Simulation summary

| formula | space group | theory | remark | result |
|---|---|---|---|---|
| Al$_{10}$WTi | P312, no. 149 | PBEsol | doubtful | density of states within about 0.4 eV of the Fermi energy 0.471 states/eV per atom |
| CdPbS$_{2}$ | R-3m, no. 166 | PBEsol | - | hole effective mass (harmonic mean over directions) 0.484 m_0 |